{"formula": "Ge3Sb16Se30", "sg": "P3m1", "xc": "r²SCAN+rVV10", "enthalpy of formation [eV/atom]": -0.2}